La2Ni [C2/m] by r2SCAN (remark: the magnetic order is undecided) -> maximum magnetic moment on an individual atom 0.08 μB, saturation magnetization 0.06 T, abs(P(E_F)) 2 %